DFT results

We ran LDA on rescaled PBEsol geometries on a large monolayer island on the (111) surface of Ir (space group Fm-3m) (unreconstructed, Wulff shape at 0 K from the A step (close-packed, with a square microfacet), the B step (close-packed, with a triangular microfacet) and the open step along [11-2]) (remark: the same calculation in r2SCAN+rVV10 missed its lab check) and found that its maximum-to-minimum width ratio of the island is 1.15, its A-step share of the island perimeter is 42 %, its proportion of the island's edge length made up of B-type steps is 58 % and its total length of open steps running along [11-2], normalised to the island perimeter is 0.0 %.